r2SCAN on HSE06 geometries predicts that an In–Pt defect pair (In$_{\mathrm{Si}}$–Pt$_{\mathrm{Si}}$) in c-Si (charge 0, spin 1/2, about Cs symmetry, nucleus: Si with 4 Si at 2.36 Å, 7.85 Å from the atom with the most spin, mean of 2 alike) (remark: the isotropic part lacks core polarization) has an A$_{iso}$(²⁹Si) of -13.1 MHz and an anisotropic ²⁹Si hyperfine constant b (A∥ = a + 2b) of -2.32 MHz.
PBEsol on HSE06 geometries predicts that a vanadium atom occupying a Si lattice site in beta-Si$_{3}$N$_{4}$ (charge 0, spin 1/2, about Cs symmetry, nucleus: Si with 4 N at 1.71 to 1.74 Å, 3.01 Å from the atom with the most spin) (remark: the isotropic part lacks core polarization) has an A$_{iso}$(²⁹Si) of -31.1 MHz and an anisotropic ²⁹Si hyperfine constant b (A∥ = a + 2b) of -1.56 MHz.
r2SCAN on HSE06 geometries predicts that a Ti–N defect pair (Ti$_{\mathrm{Si}}$–N$_{\mathrm{i}}$) in 4H-SiC in P6$_{3}$mc, no. 186 (4H polytype, charge +2, spin 1/2, on the quasi-cubic site of Si, about Cs symmetry, nucleus: Si with 4 C at 1.84 to 1.90 Å, 2.69 Å from the atom with the most spin, mean of 2 alike) (remark: the isotropic part lacks core polarization) has an A$_{iso}$(²⁹Si) of -68.9 MHz and an anisotropic ²⁹Si hyperfine constant b (A∥ = a + 2b) of -13.8 MHz.
DD-PBE0 on HSE06 geometries predicts that an Ir atom occupying a Si lattice site (Ir$_{\mathrm{Si}}$) in alpha-quartz SiO$_{2}$ (charge -1, spin 1, about C2 symmetry, nucleus: Si with 4 O at 1.60 to 1.63 Å, 3.03 Å from the atom with the most spin, mean of 2 alike) (remark: the isotropic part lacks core polarization) has an A$_{iso}$(²⁹Si) of 0.60 MHz and an anisotropic ²⁹Si hyperfine constant b (A∥ = a + 2b) of -0.81 MHz.